vacancy on a fourfold site next to Ti and La in ZrO2 at a relative chemical potential Δμ(O) of −4.15 eV was studied in VASP (PBEsol, Makov-Payne), where its trap depth of the first electron equals 0.792 eV and its lattice relaxation energy for the first electron equals 0.950 eV.

Within VASP (PBEsol, Makov-Payne), 3-fold VO beside the dopant in Al-doped polar HfO2 with Δμ(O) = −2 eV is found to have a trap depth of the first electron of 1.19 eV, a lattice relaxation energy for the first electron of 1.03 eV, a first-electron optical trap depth of 2.22 eV and an E_binding of 1.19 eV.

vacancy on a fourfold site next to Ge and Sc in Y2O3 at a relative chemical potential Δμ(O) of −2 eV was studied in our DFT code (r2SCAN, Freysoldt), where its trap depth of the first electron equals 2.27 eV and its first-electron optical trap depth equals 4.26 eV.